First-principles data

In3Al4As4Bi3 (space group #160)
functional: PET-OMat-S (machine-learned potential)
volume: 30.2 Å³/atom

B2PAs (space group #160), +1.2% isotropic strain within the (10-10) plane
functional: GFN1-xTB (tight binding)
volume: 12.8 Å³/atom